Simulation summary

Within LDA on r2SCAN geometries, the extrinsic stacking fault (ESF) on (0001) in Si (P6₃/mmc, no. 194) (remark: not checked against measurements) is found to have a fault energy per unit area of -88.1 mJ/m².
The intrinsic stacking fault on (111) in CdTe (F-43m) (under 3% compressive strain along the plane's normal, counting the work against that constant stress) was studied in LDA on r2SCAN geometries (remark: not checked against measurements), where its fault energy per unit area equals 18.9 mJ/m².
The (110) antiphase boundary in BN (F-43m, no. 216) (offset in-plane from the ideal structure, biaxially tensile-strained by 2% parallel to the plane) was studied in DFT-r2SCAN (remark: not checked against measurements), where its fault energy per unit area equals 5814 mJ/m².
The I1-type BSF on (0001) in Ru (P6₃/mmc, no. 194) (εxx = εyy = −2%, with x and y in the plane) was studied in DFT-r2SCAN (remark: not checked against measurements), where its fault energy per unit area equals 328 mJ/m².
the (111) planar fault of intrinsic type in a random face-centered cubic Au₀.₉₁₇Pd₀.₀₈₃ alloy (in the absence of segregation) was studied in RPBE on r2SCAN geometries (remark: the same calculation in r2SCAN missed its lab check), where its γSF equals 40.1 mJ/m².
The coherent twin boundary on (111) in Ge (Fd-3m) (under 2% tensile biaxial strain in the plane) was studied in DFT-r2SCAN (remark: not checked against measurements), where its fault energy per unit area equals 45.9 mJ/m².
The inversion boundary (IDB* model) with (10-10) boundary plane in AlN (P6₃mc, no. 186) (2% biaxial tensile strain in the plane) was studied in HSE06 on r2SCAN geometries (remark: not checked against measurements), where its fault energy per unit area equals 167 mJ/m².
Within DFT-r2SCAN, the intrinsic stacking fault (ISF) on (111) in Al (Fm-3m, no. 225) (in a short simulation cell) (remark: this method missed its lab check on alloys) is found to have a fault energy per unit area of 160 mJ/m².
The coherent twin boundary on (111) in ZnSe (F-43m) (a rotation twin, with 10×10²⁰ free holes per cm³) was studied in HSE06 on r2SCAN geometries (remark: not checked against measurements; the cell has little or no gap), where its fault energy per unit area equals 6.4 mJ/m².
Within LDA on r2SCAN geometries, the I1-type BSF on (0001) in BeO (P6₃mc, no. 186) (εxx = εyy = −2%, with x and y in the plane) (remark: not checked against measurements) is found to have a fault energy per unit area of 20.8 mJ/m².
The (111) coherent twin boundary in Al₃Sc (Pm-3m, no. 221) was studied in RPBE on r2SCAN geometries (remark: not checked against measurements), where its fault energy per unit area equals 64.5 mJ/m².
Within DFT-r2SCAN, the inclusion of four hexagonally stacked layers on (111) in InSb (F-43m) (both faces together) (remark: not checked against measurements) is found to have a fault energy per unit area of 68.4 mJ/m² and an unrelaxed fault energy of 69.6 mJ/m².
The intrinsic stacking fault (ISF) on (111) in ZnS (F-43m, no. 216) (free-electron density of 2×10²⁰ /cm³) was studied in PBEsol on r2SCAN geometries (remark: not checked against measurements), where its fault energy per unit area equals 14.6 mJ/m².
Within HSE06 on r2SCAN geometries, the intrinsic stacking fault on (111) in a random zinc-blende GaAs0.25P0.75 alloy (without segregation) (remark: the same calculation in r2SCAN missed its lab check) is found to have a γSF of 38.7 mJ/m².
Within LDA on r2SCAN geometries, the antiphase boundary on (110) in IrAl (Pm-3m) (with a shift of 1/2[1-11], after sliding sideways from the ideal structure, under 3% compressive strain along the plane's normal, counting the work against that constant stress) (remark: the same calculation in r2SCAN missed its lab check) is found to have a fault energy per unit area of 778 mJ/m².
Within PBEsol on r2SCAN geometries, the shifted antiphase boundary (APB) on the (110) plane of AlSb (F-43m, no. 216) (after shear displacement parallel to the boundary plane, starting from the ideal structure) (remark: not checked against measurements) is found to have a fault energy per unit area of 487 mJ/m².
The (3,1) single Shockley-type stacking fault on (0001) in SiC (P6₃mc, no. 186) (4H structure, Zhdanov numbers read going to the Si-terminated face, 2×10²⁰ conduction electrons per cubic centimetre) was studied in LDA on r2SCAN geometries (remark: not checked against measurements), where its fault energy per unit area equals -0.1 mJ/m².
The (111) coherent twin boundary in AlAs (F-43m, no. 216) (rotational twin, in-plane biaxial tension, ε = +2%) was studied in DFT-r2SCAN (remark: not checked against measurements), where its fault energy per unit area equals 17.2 mJ/m².
Within RPBE on r2SCAN geometries, the superlattice extrinsic stacking fault on (111) in Cu3Pt (Pm-3m) (with a shift of 1/3[-1-12] on each of two neighbouring planes) (remark: the same calculation in r2SCAN missed its lab check) is found to have a fault energy per unit area of 84.4 mJ/m².
Within DFT-r2SCAN, the intrinsic stacking fault (ISF) on (111) in Cu (Fm-3m, no. 225) (2% biaxial tensile strain in the plane) (remark: not checked against measurements) is found to have a fault energy per unit area of 56.2 mJ/m².
Within DFT-r2SCAN, the (111) coherent twin boundary in GaSb (F-43m, no. 216) (rotational twin, in-plane biaxial tension, ε = +2%) (remark: not checked against measurements) is found to have a fault energy per unit area of 29.5 mJ/m².
the intrinsic stacking fault on (111) in a random zinc-blende Ga0.5In0.5Sb alloy (without segregation) was studied in HSE06 on r2SCAN geometries (remark: the same calculation in r2SCAN missed its lab check), where its γSF equals 35.3 mJ/m².
The (111) coherent twin boundary in Ag (Fm-3m, no. 225) (εxx = εyy = −2%, with x and y in the plane) was studied in DFT-r2SCAN (remark: not checked against measurements), where its fault energy per unit area equals 8.0 mJ/m².
The inversion boundary (IDB* model) with (11-20) boundary plane in CdS (P6₃mc, no. 186) was studied in DFT-r2SCAN (remark: not checked against measurements), where its fault energy per unit area equals 122 mJ/m².
The inversion domain boundary of the type IDB* on (10-10) in ZnO (P63mc) (under 2% tensile biaxial strain in the plane) was studied in LDA on r2SCAN geometries (remark: not checked against measurements), where its fault energy per unit area equals 145 mJ/m².
Within PBEsol on r2SCAN geometries, the coherent (111) twin boundary with anions at the boundary plane in TiC (Fm-3m, no. 225) (remark: not checked against measurements) is found to have a fault energy per unit area of 1769 mJ/m².
The extrinsic stacking fault (ESF) on (0001) in Hf (P6₃/mmc, no. 194) was studied in PBEsol on r2SCAN geometries (remark: not checked against measurements), where its fault energy per unit area equals 452 mJ/m².
Within RPBE on r2SCAN geometries, the (112) coherent twin boundary in Nb (Im-3m, no. 229) (with in-plane displacement from the ideal configuration, normal strain ε⊥ = −3%, including work against constant σ⊥) (remark: not checked against measurements) is found to have a fault energy per unit area of 253 mJ/m².
Within DFT-r2SCAN, the (111) coherent twin boundary in BP (F-43m, no. 216) (rotational twin) (remark: not checked against measurements) is found to have a fault energy per unit area of 18.9 mJ/m² and an unrelaxed fault energy of 26.1 mJ/m².
Within LDA on r2SCAN geometries, the extrinsic stacking fault (ESF) on (111) in Au (Fm-3m, no. 225) (remark: not checked against measurements) is found to have a fault energy per unit area of 34.0 mJ/m².
Within HSE06 on r2SCAN geometries, the intrinsic stacking fault on (111) in a random diamond-cubic Si0.917Ge0.083 alloy (in the absence of segregation) (remark: the same calculation in r2SCAN missed its lab check) is found to have a γSF of 52.6 mJ/m².
Within PBEsol on r2SCAN geometries, the superlattice intrinsic stacking fault (SISF) on (111) in Cu₃Au (Pm-3m, no. 221) (R = 1/3[-1-12], strain along the fault normal ε = +3%, incl. work against the constant normal stress) (remark: the same calculation in r2SCAN missed its lab check) is found to have a fault energy per unit area of 47.4 mJ/m².